Computed values

- the aqueous oxidation of the Si-Ge bond of SiH2(GeH3)-GeH3 (a cluster model of SiGe) by H2O2 with F⁻, 3 further explicit waters, etchant at 1 mol/L, its parts already together, multistep oxidation: ωB97M-V/SMD//B3LYP-D4 (remark: this method missed its lab check; ωB97M-V's barriers for Ge and SiGe are far above those from measured etch rates) largest free energy barrier at 25 °C measured from the reactants or any preceding minimum 107.4 kJ mol⁻¹, base-10 logarithm of the per-bond Eyring rate in s⁻¹ at 25 °C and a pre-associated etchant concentration of 1 mol L⁻¹ -6.0
- P21/c-phase Hf<sub>0.5</sub>Zr<sub>0.5</sub>O<sub>2</sub> doped with tungsten (6.25% of cation sites), charge-balanced by cation vacancies (3.12% of cation sites), relaxed lattice parameters and positions (zero stress), one Zr<sub>15</sub>Hf<sub>14</sub>W<sub>2</sub>O<sub>64</sub> SQS, no configurational averaging: HSE06 on r²SCAN+rVV10 geometries (remark: not checked against measurements) relative energy with respect to the ferroelectric Pca2_1 phase -57.9 meV per formula unit
- the gas-phase reaction MoO2Br2 + HOSiH2OSiH2OH → MoO(OSiH2OSiH2OH)(OH)Br2, path: proton relay through the neighboring OH; second reactant: a molecular model of a pair of neighbouring silanols; surface modeled: silica: PW6B95-D3(BJ)//ωB97X-D3(BJ) (remark: not checked against measurements; the direct proton transfer may be lower) H(TS) − H(separated reactants) at 298 K on the singlet (S = 0) surface 40.3 kJ mol⁻¹
- methylated amorphous SiO2 (a model of SiOCH), with 2.8 Si-CH3 and 1.4 OH per nm², reaction O-H* + Ru(EtCp)2 → O-Ru(EtCp)* + EtCpH (Ru(EtCp)2 = bis(ethylcyclopentadienyl)ruthenium) at a full inhibitor layer of hexamethyldisilazane (bound by SiMe3(NHSiMe3) + H* → SiC3H9* + SiC3H11N; 0.7 per nm²), 1.45 nm² cell: HSE06-D3(BJ)//r²SCAN+rVV10 (remark: not checked against measurements; one patch of a glass that a learned potential made; the slab may have a lower form) transition-state energy relative to the separated reactants 1.85 eV, activation energy from the adsorbed state 2.69 eV, TS energy on the inhibited surface relative to that on the uninhibited surface, each at its best site 0.61 eV, reaction energy with the products still adsorbed, referenced to the separated reactants 1.09 eV, ΔE, separated reactants → separated products 2.53 eV
- CH<sub>2</sub>OH* → CH<sub>2</sub>* + OH* on Al-terminated θ-CuAl<sub>2</sub>(001): harmonic transition-state theory on RPBE//rev-vdW-DF2 decadic logarithm of the forward rate coefficient in s⁻¹ at 200 °C 8.7, decadic logarithm of the forward rate coefficient in s⁻¹ at 300 °C 9.5, decadic logarithm of the forward rate coefficient in s⁻¹ at 400 °C 10.2, log10 of the reverse reaction rate per site in s⁻¹ at unit coverages and 300 °C -7.8
- NH<sub>2</sub>/NH-terminated β-Si<sub>3</sub>N<sub>4</sub>(0001) (6.0 NH<sub>2</sub> nm⁻², 6.0 NH nm⁻²), reaction N-Hf(C5H5)(NMe2)2* + N2H4 → N-Hf(C5H5)(NMe2)(NHNH2)* + HNMe2 (co-reactant's ligand exchange; following N-H* + HfCp(NMe2)3 → N-Hf(C5H5)(NMe2)2* + HNMe2; the grafted Hf is bonded to one NH of the surface), surface cell area 1.50 nm²: rev-vdW-DF2//r²SCAN+rVV10 (remark: not checked against measurements) adsorption energy before reaction, E(adsorbed) − E(separated) -0.46 eV, energy of reaction between isolated reactants and isolated products -0.11 eV, E(separated products, best site found) − E(separated reactants) -0.39 eV, energy of reaction from isolated reactants to adsorbed products, before any product desorbs 0.03 eV, desorption energy E<sub>des</sub> (gaseous product) -0.14 eV
- pair of neutral Ar and Cs atoms in vacuum, zero of energy at infinitely separated atoms, lowest electronic state obtained: scalar-relativistic ωB97M-V (remark: not checked against measurements) energy relative to the separated atoms at R = 3.25 Å 0.121 eV, energy relative to the separated atoms at R = 3.5 Å 0.056 eV, energy relative to the separated atoms at R = 3.75 Å 0.030 eV
- intermediate in the gas-phase ligand-exchange reaction NbF<sub>5</sub> + TiCl<sub>4</sub> → NbClF<sub>4</sub> + TiCl<sub>3</sub>F, singlet state, old and new bonds both present: r²SCAN-D4//ωB97X-D3(BJ) (remark: not checked against measurements) H − H(separated reactants) at 298 K -33.4 kJ mol⁻¹